r²SCAN gives hexagonal BiSc$_2$Te in P6$_3$/mmc a volume per atom of 26.4 Å³/atom. r²SCAN predicts that Hf2W3Zn in R-3m has a volume per atom of 17.6 Å³/atom. r2SCAN+rVV10 gives monoclinic GeTe$_4$Tm$_2$ in P2/c a volume per atom of 31.2 Å³/atom. r2SCAN+rVV10 predicts that tetragonal O$_7$WZr$_2$ in I4/mcm has a volume per atom of 14.8 Å³/atom. r2SCAN+rVV10 gives Mn4HTe2Br3 in P21 a volume per atom of 26.1 Å³/atom. r²SCAN predicts that tetragonal CMn₇ in I4/mmm has a volume per atom of 13.2 Å³/atom. SCAN gives orthorhombic Ir$_4$Mn$_3$Ti in Cmmm a volume per atom of 13.6 Å³/atom. r2SCAN+rVV10 gives trigonal B$_3$Se in P$\bar{3}$m1 a volume per atom of 13.6 Å³/atom.